When a Pd(001) coating on La₂SiO₅(100) (X1 oxyorthosilicate structure) is calculated with r²SCAN+rVV10, the vertical distance across the interface is 2.13 Å.

We ran r²SCAN+rVV10 on cubic PtAl(100) on top of tetragonal Gd₂BiO₂(001) and found that its interfacial work of separation is 2.57 J m-2, its shortest interatomic distance across the interface is 2.77 Å and its work function difference (film minus the substrate) is 0.60 eV.

When hexagonal Zr₂N₂S(101̄0) with a tetragonal Nb₅Se₄(110) overlayer is calculated with r²SCAN+rVV10 with HSE06 band edges (remark: this method failed a lab check: a barrier's change between two metals on one substrate), the Schottky barrier height for electrons is 0.00 eV and the Schottky barrier height for holes is 1.43 eV.

We ran dielectric-dependent PBE0 on amorphous La2Si2O7 on 4H-SiC (remark: a learned potential made the glass) and found that its calculated Eg of the dielectric is 6.752 eV.

When trigonal Si₃N₄(101̄0) on top of orthorhombic SrRuO₃(100) is calculated with r²SCAN+rVV10 (remark: this method missed its lab check), the total (electronic + ionic) dielectric constant of the film's bulk phase along the interface normal is 7.84 and the bulk electronic dielectric constant of the film material normal to the interface is 4.07.

We ran r²SCAN with HSE06 band edges on a Nb₃Te₄ contact to Si(100) (remark: this method failed its lab check) and found that its Schottky barrier height for electrons is 0.53 eV and its Schottky barrier height for holes is 0.59 eV.

We ran r²SCAN with HSE06 band edges on a TiH₂ contact to SiGe(110) (remark: this method failed its lab check) and found that its Schottky barrier height for electrons is 0.55 eV and its Schottky barrier height for holes is 0.48 eV.

We ran r²SCAN+rVV10 with HSE06 band edges on hexagonal PbI₂(0001) [4H polytype] with a hexagonal C(0001) overlayer (remark: this method failed a lab check: a barrier's change between two metals on one substrate) and found that its Schottky barrier height for holes is 1.77 eV.

We ran r²SCAN with HSE06 band edges on crystalline HfTaN2 on amorphous HfO2 with 7 O/nm² between them (remark: a learned potential made the glass; doubtful) and found that its Schottky barrier height for holes is 3.412 eV.

When TiSi on In2AsP(110) is calculated with DFT-r2SCAN, the interface energy E_int is 0.64 J m-2.

We ran r²SCAN+rVV10 on orthorhombic Cr₃C(010) on top of InSe(0001) [P6̄m2] (remark: this method failed a lab check: work of separation) and found that its interfacial work of separation is 2.29 J m-2.

When monoclinic NiWO₄(120) with a hexagonal Ru(0001) overlayer is calculated with r²SCAN+rVV10 with HSE06 band edges (remark: this method failed a lab check: a barrier's change between two metals on one substrate), the Schottky barrier height for electrons is 0.95 eV and the Schottky barrier height for holes is 2.94 eV.

We ran DFT-r2SCAN on largely disordered TiZn deposited on a-ZrO₂ (remark: a learned potential made the glass; this method failed its lab check) and found that its effective work function is 3.703 eV.

When amorphous Dy0.7Mg0.3O1.35 on GaN is calculated with dielectric-dependent PBE0 (remark: a learned potential made the glass; 4f levels left out), the calculated Eg of the dielectric is 5.577 eV.

When a vertical WSi₂N₄/GaSe heterostructure of monolayers is calculated with r²SCAN+rVV10 with HSE06 band edges, the ΔEc (top layer relative to the bottom layer) is 0.373 eV.

When W₃In deposited on a-Al₂O₃ is calculated with DFT-r2SCAN (remark: a learned potential made the glass), the Φm of the separated electrode is 4.320 eV and the unrelaxed interfacial separation energy per unit area is 0.858 J m-2.